Calculated properties

Task: estimate the RPBE on r²SCAN geometries result for lanthanum on the titanium sublattice at the γus configuration for (101̄0) slip by 1/3[1̄21̄0] in titanium (Ti) (#194) (remark: not checked against measurements).
Answer: E_seg at the site nearest the fault plane, negative for binding -0.545 eV and ΔE_seg at the r2SCAN-preferred site near the fault (not the lowest-energy site in the present method), negative if bound -0.519 eV